Simulation summary

According to r2SCAN with semicore states, an O atom (bonded to 1 In, 2 Ga and 1 Zn at 1.91 to 2.34 Å) in non-crystalline In–Ga–Zn oxide with [In]:[Ga]:[Zn] = 2:3:1 (sample 8, generated by quenching, no defect introduced) (remark: such values missed their lab check; a learned potential made the glass; the sign means little, as η is near 1) has a quadrupole coupling C_Q of ¹⁷O of -1.93 MHz.